DFT results

When the (100) surface plane of Ti₄VIr₃ [I4/mmm, No. 139] (film thickness 4.3 Å) is calculated with r²SCAN, the average nearest-neighbor distance is 2.537 Å, the geometric slab thickness excluding atomic radii is 2.499 Å and the shortest nearest-neighbor distance is 2.501 Å.

When the (100) surface plane of Hg₂SiS₄ [I4̄2m, No. 121] (film thickness 8.7 Å) is calculated with HSE, the average nearest-neighbor distance is 2.201 Å, the geometric slab thickness excluding atomic radii is 8.668 Å and the shortest nearest-neighbor distance is 2.103 Å.